Q: What does transition-state theory on r2SCAN+rVV10 give for the reaction O-H* + AlMe2(OiPr) → O-AlMe2* + iPrOH (AlMe2(OiPr) = isopropoxodimethylaluminium) at a full inhibitor layer of (dimethylamino)trimethylsilane (bound by SiMe3(NMe2) + H* → SiC3H9* + C2H7N; 2.8 per nm²), less one molecule per cell, on amorphous SiO2 with 4.1 OH per nm² (1.45 nm² cell, gas at 10 Pa) (remark: not checked against measurements; from a constrained structure, not a true saddle; one patch of a glass that a learned potential made; the slab has a lower form; the true top may be higher; with estimated vibrations)?
A: The Arrhenius activation energy of the reaction from the adsorbed state (250 °C) is 0.37 eV, the log10 of the prefactor of the reaction from the adsorbed state in s⁻¹ (250 °C) is 13.1, the log10 of the rate constant of the reaction from the adsorbed state in s⁻¹ (250 °C) is 9.5, the log10 of the reverse rate constant in s⁻¹ (250 °C) is 5.8 and the log10 of the reaction probability per collision (250 °C) is -0.3.